Task: estimate the HSE06 on r²SCAN+rVV10 geometries result for wurtzite-type AlN with scandium substituted on 41.7% of the cation sites ((0001) epitaxial film, biaxial strain of +1%, alloy modelled by one Al28Sc20N48 SQS, spatially uniform P reversal passing through hexagonal BN-like layers).
Answer: calculated electronic band gap (at the transition state) 2.31 eV

Q: What does HSE06 on r²SCAN+rVV10 geometries give for erbium-doped Hf0.5Zr0.5O2 in the polar Pca2_1 phase, Er on 6.25% of cation sites with compensating V_O on 1.56% of O sites ((111) growth plane, +2% biaxial strain, disorder represented by a single quasi-random Hf15Zr15Er2O63 supercell) (remark: not checked against measurements; 4f levels left out)?
A: The calculated electronic band gap (counting any defect levels) is 4.95 eV.